DFT results

Task: estimate the r2SCAN+U result for CoPdPt2O6 [Cmmm, No. 65].
Answer: average QTAIM atomic volume of Co 9.8 Å³, average QTAIM atomic volume of Pd 15.3 Å³, average QTAIM atomic volume of Pt 13.1 Å³ and average QTAIM atomic volume of O 10.0 Å³

Task: estimate the r2SCAN+rVV10 result for C18H14BrNO2S [P-1].
Answer: average QTAIM atomic volume of C 10.3 Å³, average QTAIM atomic volume of H 6.3 Å³, average QTAIM atomic volume of O 16.4 Å³, average QTAIM atomic volume of N 15.2 Å³, average QTAIM atomic volume of S 23.0 Å³ and average QTAIM atomic volume of Br 35.9 Å³

Q: What does r2SCAN+rVV10 give for La4P2Te [R-3m, No. 166]?
A: The average QTAIM atomic volume of La is 29.3 Å³, the average QTAIM atomic volume of P is 32.7 Å³ and the average QTAIM atomic volume of Te is 41.0 Å³.

Task: estimate the r²SCAN result for AuIn3O6 [P-1].
Answer: average QTAIM atomic volume of Au 16.3 Å³, average QTAIM atomic volume of In 11.7 Å³ and average QTAIM atomic volume of O 12.0 Å³